| Crystal | Symmetry | Functional | Result |
|---|---|---|---|
| URb$_2$S$_2$Br$_2$ | I4/mmm | r2SCAN+rVV10 | hole effective mass in the ab plane 4.5 m_e; c-axis hole mass m$_h$,c 30 m_e |
| Mg2Al2Po5 | P-3m1 | r2SCAN+rVV10 | hole effective mass in the ab plane 0.61 m_e |
| ZrAg$_2$Sr$_2$S$_5$ | C2/m | r2SCAN meta-GGA | hole effective mass along the b axis 0.37 m_e; hole mass 12° off the c-axis 0.64 m_e; hole effective mass at 12° from the normal to the bc plane 2.3 m_e |
| IrInSr$_2$O$_6$ | C2/m | r2SCAN meta-GGA | m* of holes at 23° from the normal to (001) 3.2 m_e; effective mass of holes at an angle of 3° to [10$\bar{1}$] 5.8 m_e; hole effective mass along the b axis 8.8 m_e |
| BaNpP$_2$O$_8$ | C2/c | r2SCAN meta-GGA | hole effective mass along the b axis 12 m_e |
| YRbSe$_2$ | P6$_3$/mmc | r2SCAN+rVV10 | hole effective mass in the ab plane 0.60 m_e; c-axis hole mass m$_h$,c 38 m_e |
| C$_4$H$_6$K$_2$MoO$_{11}$ | P2$_1$ | r2SCAN+U+rVV10 | hole effective mass along the b axis 25 m_e; m*$_h$,a 39 m_e |
| Na$_3$LuC$_3$O$_9$ | Ama2 | r2SCAN meta-GGA | m*$_h$,a 1.8 m_e; c-axis hole mass m$_h$,c 4.7 m_e; hole effective mass along the b axis 7.2 m_e |
| Be$_2$NaRb$_3$F$_8$ | P$\bar{3}$m1 | r2SCAN meta-GGA | hole effective mass in the ab plane 26 m_e; c-axis hole mass m$_h$,c 8.3 m_e |
| FrTl2NbS4 | I-42m | r2SCAN+rVV10 | hole effective mass in the ab plane 0.63 m_e; c-axis hole mass m$_h$,c 2.3 m_e |
| K2PdCl2F4 | I4/mmm | r2SCAN meta-GGA | hole effective mass in the ab plane 3.9 m_e; c-axis hole mass m$_h$,c 2.5 m_e |
| C$_5$H$_6$AgNO$_3$ | P2$_1$/c | r2SCAN+rVV10 | m* of holes at 19° from the normal to (001) 12 m_e; hole effective mass along the b axis 18 m_e |